First-principles data

gas-phase ion-pair formation e⁻ + Nb(NMe2)3 → Nb(NMe2)2⁺ + NMe2⁻ + e⁻ by PBE0-D3(BJ)//ωB97X-D3(BJ) (remark: not checked against measurements) -> thermodynamic energy threshold E_thr at 0 K 8.47 eV
Th at the coincidence interface of Ir(111) with N-terminated TiN(111), one solute atom per 1.02 nm², matched at 16:13 surface cells, rotated by 13.9°, TiN strained by 0.8% and 0.8% by r²SCAN (remark: this method missed its lab check; an idealized interface, with no sites tried inside the TiN) -> effect of solute on work of separation, per solute atom, Rice-Wang (positive = cohesion-enhancing, negative = embrittling), TiN-side fracture surface carrying the solute -0.20 eV, ΔW_sep/A, solute on the TiN fracture surface -0.03 J/m²